Calculated properties

According to r2SCAN+rVV10, the reaction Ga(CH3)2* → GaCH3* + CH3* (decomposition of an adsorbed fragment; the group's CH3 moves to a surface Ga atom that is three or more bonds from its site, and its Ga atom bonds to a surface N atom that is two bonds from its site) at two bonded surface atoms (Ga-H and N-Ga(CH3)2) on otherwise uncovered (10-10) surface of GaN (1.32 nm² surface cell) (remark: this method missed its lab check on barriers) has a forward reaction barrier, E$_a$,fwd of 0.20 eV and a backward reaction barrier of 0.40 eV.